First-principles data

SrYO (space group C2/m), (110) surface, 7.8 Å film
functional: r2SCAN+D3(BJ)-ATM
remark: doubtful: the cells may differ in a second way, such as a distortion that only some of them made, so their differences needn't come from the stated change
surface energy per unit area: 0.71 J/m²

SrPdSi3 (space group No. 107), (100) surface plane, 6.4-Å-thick slab
functional: r2SCAN+SOC
remark: doubtful: it includes the strain energy of another functional's geometry
surface energy per unit area: 0.92 J/m²

BaSr4Ca8 (space group No. 12), (100) surface plane, 12.6-Å-thick slab
functional: MACE-MPA-0 (machine-learned potential)
surface energy per unit area: 0.41 J/m²

Hf4RhPd (space group Cmmm), (010) surface, 10.5 Å film
functional: HSE06 hybrid DFT
remark: doubtful: it includes the strain energy of another functional's geometry
surface energy per unit area: 2.58 J/m²

NbV6Mo2 (space group No. 12), (100) surface plane, 9.1-Å-thick slab
functional: GAM
remark: doubtful: it includes the strain energy of another functional's geometry
surface energy per unit area: 3.32 J/m²

HfZrMoIr (space group F-43m), (110) surface, 9.2 Å film
functional: DFT-LDA
remark: doubtful: it includes the strain energy of another functional's geometry
surface energy per unit area: 2.75 J/m²

CoCu3Al4 (space group No. 123), (110) surface plane, 8.2-Å-thick slab
functional: r2SCAN meta-GGA
surface energy per unit area: 1.35 J/m²

MgLa2Al (space group No. 225), (110) surface plane, 5.4-Å-thick slab
functional: r2SCAN+SOC
surface energy per unit area: 0.88 J/m²

rhombohedral Ni3S2, (0001) surface plane, 7.0-Å-thick slab
functional: DFT (PBEsol)
surface energy per unit area: 1.54 J/m²

Sc5ZrSb6 (space group No. 12), (010) surface plane, 18.4-Å-thick slab
functional: N12
remark: doubtful: it includes the strain energy of another functional's geometry
surface energy per unit area: 1.04 J/m²

InAlSe2 (space group Cc), (010) surface, 8.7 Å film
functional: DFT-LDA
remark: doubtful: it includes the strain energy of another functional's geometry
surface energy per unit area: 0.27 J/m²

Pb3Sn2SeTe4 (space group No. 139), (100) surface plane, 4.5-Å-thick slab
functional: MACE-MPA-0 (machine-learned potential)
surface energy per unit area: 0.13 J/m²